First-principles data

## CaFe<sub>2</sub>Ni<sub>3</sub> (space group P6/mmm), double counting: fixed, kelvin: 600
r²SCAN+DMFT at 600 K with a fixed double counting results
magnetic ions' share of the states at the poorer edge of the gap by DMFT, taken as 0 if there is no gap or a wide band sets it: 0.00 %

## Fe<sub>3</sub>NiAl<sub>4</sub> (space group P4/mmm), double counting: fixed, kelvin: 600
r²SCAN+DMFT at 600 K with a fixed double counting results
magnetic ions' share of the states at the poorer edge of the gap by DMFT, taken as 0 if there is no gap or a wide band sets it: 0.00 %

## MnFeAs (space group F-43m), double counting: fixed, kelvin: 600
r²SCAN+DMFT at 600 K with a fixed double counting results
magnetic ions' share of the states at the poorer edge of the gap by DMFT, taken as 0 if there is no gap or a wide band sets it: 0.00 %